tetragonal As$_2$BaCuMg(100) surface in No. 119, 6.3 Å thick film
functional: r2SCAN meta-GGA
computed VBM–CBM gap: 0.00 eV

tetragonal IrNb$_8$(100) surface in No. 139, 19.4 Å thick film
functional: r2SCAN meta-GGA
surface energy: 2.89 J m-2

trigonal Ag$_3$Pd$_2$Pt in No. 164, neutral platinum antisite on the silver site (Pt$_\text{Ag}$), 36-atom host supercell
functional: DFT (PBEsol)
density of states within about 0.4 eV of the Fermi energy: 0.738 states/eV per atom

monoclinic Cr$_8$TaZr$_3$ in No. 8, molybdenum substituting for zirconium (Mo$_\text{Zr}$) (next to 12 Cr, 3 Ta and 1 Zr), 1 in every 9 substituted
functional: PET-OMat-S (machine-learned potential)
substitutional energy: 0.36 eV

NbRu3, (0001) film, about 9 Å thick
functional: DFT (PBEsol)
density of states within about 0.2 eV of the Fermi energy: 0.971 states/eV per atom

TiFeAs in P-62m
functional: MGGAC
density of states within about 0.4 eV of the Fermi energy: 0.663 states/eV per atom

MgSn2HgSe4 in P2/m, neutral Mg-on-Sn antisite (site 1 of 2), 32-atom cell
functional: r2SCAN meta-GGA
density of states within about 0.4 eV of the Fermi energy: 0.178 states/eV per atom

rhombohedral CoFe$_6$Mn$_2$ in No. 148
functional: DFT (PBEsol)
remark: doubtful
density of states within about 0.4 eV of the Fermi energy: 1.119 states/eV per atom
spin polarisation of the electronic states near the Fermi level: 30.11 %

monoclinic F$_7$SrTa(010) surface in No. 11, 7.2 Å thick film
functional: r2SCAN meta-GGA
computed smallest valence-to-conduction band gap at the same k-point: 6.521 eV

monoclinic HfSeTe in No. 12, atomically thin sheet, layer count 2
functional: rVV10
E$_{vac}$ − E$_F$: 4.98 eV

Zr8CuNiGa2 in P422
functional: MS-B86bl
formation energy from the elements: -0.35 eV/atom

tetragonal Hg$_3$Se$_4$Zn in No. 121
functional: HISS
computed largest spacing between adjacent energy levels near the Fermi level: 0.699 eV
computed energy separation between the highest filled and lowest empty states: 0.699 eV